First-principles data

When Ti2GeAsTe2 [P-4m2] (with the lattice vectors of Ti2SiAsTe2) is calculated with r2SCAN+D3(BJ) (remark: without LO-TO splitting), the ω_max(Γ) is 313 cm⁻¹.
We ran DFT (PBEsol) on Cr2Mn [Cmcm] (+1.6% biaxial strain in the (010) plane) (remark: without LO-TO splitting) and found that its ω_max(Γ) is 329 cm⁻¹.
We ran DFT (PBEsol) on NaInTe2 [I4/mcm] (remark: without LO-TO splitting) and found that its ω_max(Γ) is 188 cm⁻¹.
We ran DFT (PBEsol) on NbTi2 [Cmcm] (remark: without LO-TO splitting) and found that its ω_max(Γ) is 244 cm⁻¹.